| formula | symmetry | functional | result |
|---|---|---|---|
| monoclinic C3H10NO5P | P2_1/c, #14 | r²SCAN+rVV10 | Vzz at the P nucleus -1.12 ×10²¹ V/m²; asymmetry parameter η of the P EFG tensor 0.97; Vzz at the N nucleus 3.16 ×10²¹ V/m²; asymmetry parameter η of the N EFG tensor 0.10; magnitude of the N quadrupole coupling constant 1.56 MHz; N NQR frequency ν_NQR (highest line) 1.21 MHz |
| SrFe2(PO4)2 | P21/c | r²SCAN+U | Vzz at the Sr nucleus -5.97 ×10²¹ V/m²; asymmetry parameter η of the Sr EFG tensor 0.73; magnitude of the Sr quadrupole coupling constant 44.0 MHz; Sr NQR frequency ν_NQR (highest line) 7.01 MHz |
| CsBiIn2I6 | R3 | r²SCAN+rVV10 | Vzz at the Cs nucleus 0.85 ×10²¹ V/m²; asymmetry parameter η of the Cs EFG tensor 0.00; magnitude of the Cs quadrupole coupling constant 0.071 MHz; Cs NQR frequency ν_NQR (highest line) 0.015 MHz; Vzz at the Bi nucleus -0.26 ×10²¹ V/m²; asymmetry parameter η of the Bi EFG tensor 0.00 |
| monoclinic Ge1 O8 P2 Zn1 | C2/m, #12 | r²SCAN | Vzz at the Zn nucleus -12.7 ×10²¹ V/m²; asymmetry parameter η of the Zn EFG tensor 0.33; magnitude of the Zn quadrupole coupling constant 37.4 MHz; Zn NQR frequency ν_NQR (highest line) 11.0 MHz; Vzz at the Ge nucleus -6.03 ×10²¹ V/m²; asymmetry parameter η of the Ge EFG tensor 0.27 |
| orthorhombic Ag1 Ge1 Na3 | Cmcm, #63 | r²SCAN | Vzz at the Ag nucleus -17.9 ×10²¹ V/m²; asymmetry parameter η of the Ag EFG tensor 0.32; Vzz at the Ge nucleus -1.53 ×10²¹ V/m²; asymmetry parameter η of the Ge EFG tensor 0.35; magnitude of the Ge quadrupole coupling constant 7.24 MHz; Ge NQR frequency ν_NQR (highest line) 1.19 MHz |
| monoclinic ordered NiGe0.25Si0.75 | Pm, #6 | r²SCAN | Vzz at the Ge nucleus -5.27 ×10²¹ V/m²; asymmetry parameter η of the Ge EFG tensor 0.89; magnitude of the Ge quadrupole coupling constant 25.0 MHz; Ge NQR frequency ν_NQR (highest line) 3.88 MHz |
| monoclinic Pt2 Sb1 Sn1 Sr1 | P2_1/m, #11 | r²SCAN | Vzz at the Sr nucleus -2.97 ×10²¹ V/m²; asymmetry parameter η of the Sr EFG tensor 0.87; magnitude of the Sr quadrupole coupling constant 21.9 MHz; Sr NQR frequency ν_NQR (highest line) 3.41 MHz; Vzz at the Sn nucleus 5.24 ×10²¹ V/m²; asymmetry parameter η of the Sn EFG tensor 0.83 |
| In2Sn2Bi | P-3m1 | r²SCAN+rVV10 | Vzz at the Bi nucleus -15.4 ×10²¹ V/m²; asymmetry parameter η of the Bi EFG tensor 0.00; magnitude of the Bi quadrupole coupling constant 157 MHz; Bi NQR frequency ν_NQR (highest line) 26.2 MHz |